First-principles data

crystal	space group	case	theory	remark	result
NbCoAs(2 1 0) surface	Pnma, orthorhombic	As termination above Nb	r2SCAN	-	mean of the two principal surface stresses (tension positive) 2.8 N/m
AlN	P42/mnm	N vacancy	r2SCAN with HSE06 band edges	-	number of singly occupied orbitals in the +3 charge state 0.00; number of singly occupied orbitals in the +2 charge state 1; number of singly occupied orbitals in the +1 charge state 0.00; number of singly occupied orbitals in the 0 charge state 1
La₂Zn₂O₅(0 0 1) surface	Pnma, orthorhombic	2 O termination above O	r2SCAN	-	empty surface state depth below EC 0.27 eV; mean of the two principal surface stresses (tension positive) -0.4 N/m
Mg2AsN3	Cmc21	Mo on As's site, in equilibrium with the phases into which the crystal would decompose	r2SCAN with HSE06 band edges	-	defect formation energy at mid-gap 1.07 eV
Y3ScO6	Cmc21	Y vacancy, site 8b at 0.2 0.39 0.05, in the growth that favours it most	r2SCAN with HSE06 band edges	-	E_f(q = -3, EF = E_VBM) 10.11 eV
ErB2C2	P4/mbm	(001) surface, ending in Er over B2C2 and, on the other side, ending in B2C2 over Er	r2SCAN	-	average surface energy 1.86 J/m2; mean direction-averaged surface stress (tensile positive) 1.6 N/m
Hf₃ZrO₈	P1, triclinic	point defect Vac_Hf, crystallographic site 1a located at 0, 0.5, 0.44	HSE06	-	donor level (+/0) above Ev 1.33 eV; donor level (+/0) below Ec 4.45 eV; acceptor level (0/-) above Ev 1.50 eV; acceptor level (0/-) below Ec 4.28 eV; double acceptor level (-/2-) above Ev 1.73 eV; double acceptor level (-/2-) below Ec 4.05 eV
Ba₂CaWN₄(0 0 1) surface	Fddd, orthorhombic	Ba termination above Ca	r2SCAN	-	vertical relaxation of surface barium (negative towards the centre of the slab) -0.40 Å
Ag₂RuBr₆	R3̄, rhombohedral	-	r2SCAN+rVV10	-	μ0M 0.10 T; P(EF) -100 %
CdZnSe₂(0 1 0) surface	Pmn2₁, orthorhombic	Zn termination above Se, from the bulk band edges	HSE06	-	electron affinity χ 4.39 eV
β-CaB₄O₇	-	point defect Vac_O, Wyckoff position 2a at (0, 0.78, 0.6), chemical potentials most favourable to the defect	r2SCAN with HSE06 band edges	-	E_f(q = +2, EF = E_VBM) -5.50 eV; E_f(q = +1, EF = E_VBM) -1.16 eV; E_f(q = 0, EF = E_VBM) 2.43 eV; E_f(q = -1, EF = E_VBM) 8.28 eV; E_f(q = -2, EF = E_VBM) 14.55 eV; E_f(q = -3, EF = E_VBM) 23.20 eV
SnVO₄(1 0 0) surface	Cmmm, orthorhombic	O termination above SnVO₂	r2SCAN+U	-	vertical relaxation of surface oxygen (negative towards the centre of the slab) 0.07 Å
HfSiO4	-	N migration by the vacancy mechanism, zircon-type, on O's site, paired with a vacancy of O, charge -1	r2SCAN	At the highest saddle the closed shell isn't the lowest electronic state; this method missed its lab check	migration energy along the [0 1 0] direction 4.04 eV
Cs₂H₂SiP₄O₁₄(0 0 1) surface	P1̄, triclinic	O termination above Cs, from the bulk band edges	r2SCAN	-	electron affinity χ 0.80 eV
InSiSe₃(101̄3) surface	P3̄1m, trigonal	Se termination above Se, a half-occupied layer of Si, Se, In, Se and Se, from the bulk band edges	r2SCAN+rVV10	-	electron affinity χ 4.81 eV
cubic Sc₂O₃	Ia3̄, cubic	Mg_Sc-Mg_Sc pair	HSE06	the host may rearrange around Mg_Sc–Mg_Sc(+2); the host may rearrange around Mg_Sc–Mg_Sc(+1)	double donor level (2+/+) above Ev 0.24 eV; double donor level (2+/+) below Ec 5.45 eV
Mg₃ZnO₄	P4/mmm, tetragonal	point defect Al_Zn, defect formation energy minimized over growth conditions	r2SCAN with HSE06 band edges	-	E_f(q = +1, EF = E_VBM) -2.39 eV; E_f(q = 0, EF = E_VBM) 2.10 eV
Ba2HfO4	I4/mmm	Cl on O's site, site 4e at 0 0 0.16	r2SCAN with HSE06 band edges	-	donor level (+/0) above Ev 4.84 eV; donor level (+/0) below Ec 0.01 eV
Dy3AgGeS7	P63	Ag vacancy, in the growth that favours it most	r2SCAN with HSE06 band edges	-	E_f(q = +1, EF = E_VBM) -0.21 eV; E_f(q = 0, EF = E_VBM) 0.19 eV; E_f(q = -1, EF = E_VBM) 1.04 eV
alpha-LaSc₃(BO₃)₄(1 0 2̄) surface	-	a half-occupied layer of B₄O₁₂ termination above LaSc₃, from the bulk band edges	r2SCAN	-	electron affinity χ 2.60 eV
anti-CdCl2-type Cs2O	R-3m	Ba on Cs's site	r2SCAN+rVV10 with HSE06 band edges	-	number of singly occupied orbitals in the +1 charge state 0.00; number of singly occupied orbitals in the 0 charge state 1
GdRu₂P₂	I4/mmm, tetragonal	-	r2SCAN	-	magnetization M 0.00 Bohr magnetons per atom
RbTmP₄O₁₂	P2₁/c, monoclinic	point defect Oᵢ	r2SCAN with HSE06 band edges	-	full width at half maximum of the emission band at 300 K for electron capture at charge -1 0.94 eV
V₂MoFe(1 1 1) surface	Fm3̄m, cubic	a half-occupied layer of Fe termination above V	r2SCAN	-	surface energy per unit area 3.04 J/m2